Simulation summary

Li2VAlO4(1 0 0) in Pmmn, 8.1 Å film
functional: DFT (PBEsol)
net magnetic moment μ: 0.25 μB/atom

MnSb2F12 in P-1, 2D form, 2 layers
functional: DFT-LDA
net magnetic moment μ: 0.33 μB/atom

ZrN, (10-10) thin film, about 8 Å thick, with Mo for the outermost Zr
functional: vdW-DF-C09
net magnetic moment μ: 0.09 μB/atom

RhCo in Pmmn, (100) surface, 9.1 Å film
functional: r2SCAN meta-GGA
net magnetic moment μ: 1.50 μB/atom

MnSe2 in Pa-3, (001) surface, 5.8 Å film
functional: r2SCAN meta-GGA
remark: not the ground state
net magnetic moment μ: 1.04 μB/atom

SrCaRu2O6 in I-42m
functional: rVV10
net magnetic moment μ: 0.38 μB/atom

fct CoPt(1 1 0), 9.4 Å film
functional: DFT (PBE)
net magnetic moment μ: 1.18 μB/atom

RuFe in Pm-3m
functional: vdW-DF-cx
net magnetic moment μ: 1.46 μB/atom

CrNbS2Se2 in P2/m, 2D form, 2 layers
functional: vdW-DF
net magnetic moment μ: 0.43 μB/atom

YMn6Sn2Ge4 in P-6m2
functional: TPSS
net magnetic moment μ: 0.92 μB/atom

MnZnS2 in P4/mmm
functional: DFT (PBE)
net magnetic moment μ: 1.19 μB/atom

FeAg in P4/mmm
functional: PW91
net magnetic moment μ: 1.41 μB/atom